Computed values

According to PBEsol, Fe-site Co (Co_Fe) in RuFeP2 (#26) (1 out of 8) has a cell parameter a of 3.069 Å, a unit-cell parameter b of 5.942 Å, a lattice parameter c of 5.283 Å, a mean dopant–neighbour distance over the 6 closest atoms of 2.288 Å and a change in average atomic volume of 0.201 %.
According to HISS, a neutral Sn vacancy in La4Sn3 (I-43d) (28-atom cell) has a near-Fermi-level density of states (DOS, window half-width ≈ 0.4 eV) of 0.652 states/eV per atom.
According to HSE06, BaLa2Mn2O7 (#139) has a near-Fermi-level density of states (DOS, window half-width ≈ 0.4 eV) of 0.064 states/eV per atom, a spin polarisation of the electronic states near the Fermi level of 100 % and a max. atomic spin moment m_s of 3.675 Bohr magnetons.
At the r2SCAN level, a neutral vacant Si site (Va_Si) (site 11 of 14) in SnGeSi14 (#1) (48-atom host supercell, chemical potentials taken from the elemental phases) (remark: doubtful) shows an energy of formation of 3.79 eV.
At the r2SCAN level, Zn-site Al (Al_Zn) in NbPd5Zn (#123) (1 out of 4) shows a cell parameter a of 3.980 Å, a lattice parameter c of 6.896 Å, a mean dopant–neighbour distance over the 8 closest atoms of 2.513 Å and a change in average atomic volume of -0.224 %.
At the PBEsol level, neutral C at an interstitial site (C_i) in TiTaPt2Al4 (#25) (calculated in a cell of 32 atoms) shows a near-Fermi-level density of states (DOS, window half-width ≈ 0.4 eV) of 0.585 states/eV per atom.
At the MS0 level, Br substituting for Cl in Ba4SbTe2Cl (I4/mmm) (1 in 5) shows a calculated widest DOS gap near the Fermi level E_F of 0.995 eV and a calculated E_gap (HOMO-LUMO) of 0.995 eV.
At the HSE03 level, RhNi4Al5 (101) (#123) (slab thickness = 8.5 Å) shows a calculated band gap E_g of 0.00 eV.